First-principles data

LiBaAlF6 (space group P21/c) by r2SCAN shifted to the HSE06 gap → index of refraction along b at a wavelength of 589 nm 1.45, real part of the refractive index at 589 nm with the electric field 31° off the a axis 1.45, refractive index n for 589 nm light polarised at 31° to the c axis 1.46
LiCuV4O12 (space group C2) by r2SCAN shifted to the HSE06 gap → refractive index n$_{c}$ at 589 nm 2.38, refractive index at 589 nm normal to the bc plane 2.58, index of refraction along b at a wavelength of 589 nm 2.63
Rb$_{2}$KPdO$_{2}$ (space group Pnnm, #58) by r2SCAN+rVV10 shifted to the HSE06 gap → RI at 589 nm (along a) 1.78, index of refraction along b at a wavelength of 589 nm 1.99, refractive index n$_{c}$ at 589 nm 1.82
KTa(AsO$_{4}$)$_{2}$ (space group C2/m, #12) by r2SCAN shifted to the HSE06 gap → index of refraction along b at a wavelength of 589 nm 1.75, refractive index at 589 nm normal to the bc plane 1.76, refractive index n$_{c}$ at 589 nm 1.79
LiSbTe3O12 (space group P2) by r2SCAN shifted to the HSE06 gap → n (λ = 589 nm, E nearly ⊥ bc) 1.89, index of refraction along b at a wavelength of 589 nm 1.94, refractive index n for 589 nm light polarised at 7° to the c axis 1.97
KInTe$_{2}$ (space group I4/mcm, #140) by r2SCAN+rVV10 shifted to the HSE06 gap → ordinary index n$_{o}$ at 589 nm (E ⊥ c) 2.86, refractive index n$_{c}$ at 589 nm 3.23
K$_{3}$(CO$_{3}$)F (space group R$\bar{3}$c, #167) by r2SCAN shifted to the HSE06 gap → ordinary index n$_{o}$ at 589 nm (E ⊥ c) 1.54, refractive index n$_{c}$ at 589 nm 1.45
Na$_{8}$GeO$_{6}$ (space group P6$_{3}$cm, #185) by r2SCAN shifted to the HSE06 gap → ordinary index n$_{o}$ at 589 nm (E ⊥ c) 1.63, refractive index n$_{c}$ at 589 nm 1.65
SrAg$_{2}$MnCl$_{6}$ (space group R$\bar{3}$, #148) by r2SCAN+U+rVV10 shifted to the HSE06 gap → ordinary index n$_{o}$ at 589 nm (E ⊥ c) 1.83, refractive index n$_{c}$ at 589 nm 1.81
C14H20N2S2 (space group P-1) by r2SCAN+rVV10 shifted to the HSE06 gap → real part of the refractive index at 589 nm with the electric field 51° off the a axis 1.75, real part of the refractive index at 589 nm with the electric field 47° off the a axis 1.81, index of refraction at 589 nm along a principal axis tilted 31° from b 1.92
barium gadolinium tantalate (space group C2/m, #12) by r2SCAN shifted to the HSE06 gap → index of refraction along b at a wavelength of 589 nm 2.05, n (λ = 589 nm, E nearly ⊥ bc) 2.05, refractive index n for 589 nm light polarised at 4° to the c axis 2.06
Ni$_{2}$CrTi$_{3}$(PO$_{4}$)$_{6}$ (space group R3, #146) by r2SCAN+U shifted to the HSE06 gap → ordinary index n$_{o}$ at 589 nm (E ⊥ c) 1.84, refractive index n$_{c}$ at 589 nm 1.65
KNa2GaI4 (space group P2/m) by r2SCAN+rVV10 shifted to the HSE06 gap → real part of the refractive index at 589 nm with the electric field 6° off the a axis 2.08, index of refraction along b at a wavelength of 589 nm 2.09, n (λ = 589 nm, E nearly ⊥ ab) 2.12
C$_{11}$H$_{18}$Cl$_{2}$N$_{4}$OPdS (space group P$\bar{1}$, #2) by r2SCAN+rVV10 shifted to the HSE06 gap → refractive index n for 589 nm light polarised at 23° to the c axis 1.65, real part of the refractive index at 589 nm with the electric field 36° off the a axis 1.78, index of refraction at 589 nm along a principal axis tilted 7° from b 1.80
FeB12H12 (space group P-1) by r2SCAN+rVV10 shifted to the HSE06 gap → n (λ = 589 nm, E nearly ⊥ bc) 1.76, refractive index n for 589 nm light polarised at 10° to the c axis 1.76, index of refraction along b at a wavelength of 589 nm 1.96
RbTlAgF$_{6}$ (space group C2, #5) by r2SCAN shifted to the HSE06 gap → refractive index n for 589 nm light polarised at 36° to the c axis 1.45, real part of the refractive index at 589 nm with the electric field 39° off the a axis 1.56, index of refraction along b at a wavelength of 589 nm 1.59